Compound	Symmetry	Method	Remark	Result
K3AuO2	#72	r2SCAN+D3(BJ)	doubtful	directionally averaged hole effective mass (harmonic mean) 6.480 m_0
ordered Mg0.8Zn0.2S0.6Se0.4	#8	DFT (r2SCAN)	doubtful	directionally averaged hole effective mass (harmonic mean) 0.662 m_0
Li2ScBS4	#82	DFT (PBEsol)	-	directionally averaged hole effective mass (harmonic mean) 2.140 m_0; modulus of rigidity (Hill average) 14.70 GPa; aggregate Young's modulus Y (VRH) 40.11 GPa; elastic stiffness constant C11 63.74 GPa; elastic stiffness constant C12 34.41 GPa
ordered Mg0.2Cd0.4Zn0.4Te	#160	DFT (r2SCAN)	-	directionally averaged hole effective mass (harmonic mean) 0.306 m_0
Na2GeBr2Cl2	#65	HISS	-	directionally averaged hole effective mass (harmonic mean) 1.150 m_0; modulus of rigidity (Hill average) 9.72 GPa; aggregate Young's modulus Y (VRH) 24.46 GPa; frequency of the highest optical mode at Γ in the computed cell 210.2 cm-1; Hill-averaged Poisson ratio 0.259; longitudinal wave velocity of the polycrystalline aggregate 3.133 km/s
Ca6SnO8	#225	r2SCAN+D3(BJ)	-	directionally averaged hole effective mass (harmonic mean) 1.127 m_0
LiAgTe	#67	DFT (PBEsol)	-	directionally averaged hole effective mass (harmonic mean) 0.486 m_0
Cs2CdSnBr6	Fm-3m	WC	-	directionally averaged hole effective mass (harmonic mean) 0.503 m_0
Sc3AuO6	#2	r2SCAN+D3(BJ)	-	directionally averaged hole effective mass (harmonic mean) 1.761 m_0
GaAlSe3	#9	DFT (r2SCAN)	-	directionally averaged hole effective mass (harmonic mean) 1.065 m_0; frequency of the highest optical mode at Γ in the computed cell 411.0 cm-1
K2NaInI4	#10	mBEEF	-	directionally averaged hole effective mass (harmonic mean) 1.337 m_0
ordered Mg0.25Cd0.75S0.5Se0.5	#42	DFT (r2SCAN)	-	directionally averaged hole effective mass (harmonic mean) 0.415 m_0
Al2Ga2PAsSb2	Amm2	HSE03	-	directionally averaged hole effective mass (harmonic mean) 0.181 m_0; formation energy referenced to the Amm2 phases of Ga4PAsSb2 and Al4PAsSb2 2.958 meV atom⁻¹
ordered GeS0.5Se1.5	#8	MVS	-	directionally averaged hole effective mass (harmonic mean) 1.606 m_0
La3H2FCl6	#8	r2SCAN+rVV10	doubtful	directionally averaged hole effective mass (harmonic mean) 4.478 m_0
CaGa4P4S	#160	DFT (r2SCAN)	-	directionally averaged hole effective mass (harmonic mean) 0.281 m_0